Simulation summary

| Formula | Space group | Case | measured | Theory | Remark | Result |
|---|---|---|---|---|---|---|
| PdPb7Bi2 | I-4, No. 82 | - | - | DFT-r2SCAN | - | mean atomic volume 30.9 A^3/atom |
| KPtF5 | C2/m, No. 12 | spin-restricted | - | DFT-r2SCAN | - | enthalpy of formation -2.02 eV atom⁻¹ |
| LiBO2 | Pna21 | - | - | PBEsol, harmonic | - | lowest zone-centre optic phonon wavenumber calculated with PBEsol (negative when imaginary) 243 cm-1; PBEsol wavenumber of the highest mode at q = 0 with no LO-TO correction 1108 cm-1; PBEsol frequency of the softest cell-doubling mode (negative values denote imaginary modes) 154 cm-1; PBEsol frequency of the most unstable phonon mode (negative, or 0 if no mode is unstable) 0 cm-1; PBEsol highest phonon frequency ω_max 1201 cm-1; ⟨ω_ph⟩ from PBEsol 604 cm-1 |
| TlCuHfTe3 | P2_1/m, No. 11 | - | - | DFT-HSE06 | - | calculated minimum direct band gap 0.74 eV |
| rutile-type nickel(II) fluoride | - | - | formation enthalpy = -157.2 kcal/mol (298 K) | r²SCAN+U | - | enthalpy of formation -2.31 eV atom⁻¹ |
| Na4CaMo2S6 | C2/m, No. 12 | - | - | DFT-r2SCAN | - | total magnetic moment per atom 0.00 μB per atom |
| YCo4P3 | P4/mmm, No. 123 | - | - | DFT-PBE | - | calculated band gap 0.00 eV |
| YMn6Au3 | P4/mmm, No. 123 | - | - | DFT-r2SCAN | - | ρ_calc 9.82 g/cm³; decomposition energy ΔE_d (compound minus competing phases) 54 meV/atom; cohesive energy 3.72 eV atom⁻¹; density of states at the Fermi level 0.40 per eV per atom |
| Ta6Os2PdSe | P4/nmm, No. 129 | - | - | DFT-PBE | - | enthalpy of formation -0.31 eV atom⁻¹ |
| disulfur dibromide | Aea2, No. 41 | - | - | r²SCAN+D4 | - | total magnetic moment per atom 0.00 μB per atom |
| Ir2Pt7B | P-6m2, No. 187 | - | - | DFT-r2SCAN | - | mean atomic volume 14.3 A^3/atom |
| TaI4Br | Pmmn, No. 59 | - | - | r²SCAN+rVV10 | - | mean atomic volume 44.2 A^3/atom |
| Ba3FeO5 | I4/mcm, No. 140 | - | - | DFT-PBE | - | ρ_calc 5.75 g/cm³; decomposition energy ΔE_d (compound minus competing phases) 16 meV/atom; cohesive energy 5.15 eV atom⁻¹; density of states at the Fermi level 0.49 per eV per atom |
| Tl7V2O2Cl9 | Pmmm, No. 47 | - | - | r²SCAN+U+rVV10 | the magnetic order is undecided | largest atom-resolved magnetic moment 1.53 Bohr magnetons; saturation magnetic polarisation J_s 0.10 T; magnitude of the spin polarization at the Fermi level 85 %; energy by which FM order is favored over the best competing order 0.0 meV per magnetic atom |
| YFe2Si2 | I4/mmm, No. 139 | spin-restricted | - | DFT-r2SCAN | - | enthalpy of formation -0.49 eV atom⁻¹ |
| Rh2Sb3 | P6_3/mmc, No. 194 | - | - | DFT-PBE | - | total magnetic moment per atom 0.00 μB per atom |